formula; symmetry; system; method; result
Rh₂AgSn₄; R-3m; (10-11) slab, 10.9-Å-thick slab; LDA; WF 4.54 eV
V₈GaC₄; P-1; -; r2SCAN+D3(BJ)-ATM; mean density of states in a window of roughly ±0.4 eV centred on EF 0.645 states/eV per atom